{"compound": "amorphous oxide with a metal composition of In:Ga:Zn = 10:1:1", "system": "O atom (bonded to 3 In and 1 Ga; 3.75 Å from the defect) at interstitial H (charge +1; as a hydroxyl; nearest metals In at 2.6 Å, In at 2.6 Å, In at 3.0 Å, In at 3.1 Å and In at 3.2 Å)", "method": "LAK on r²SCAN geometries", "remark": "such values missed their lab check; a learned potential made the glass; includes a lasting rearrangement of the glass", "quadrupole coupling C_Q of ¹⁷O [MHz]": 1.58}
{"compound": "TiH3⁺ (isomerized) + SH + 2e⁻ channel in electron-impact ionization of gas-phase TiH3(SH)", "method": "ωB97M-V//ωB97X-D3(BJ)", "remark": "not checked against measurements; unsure, as CCSD(T) disagrees", "thermochemical threshold energy at 0 K [eV]": 10.17}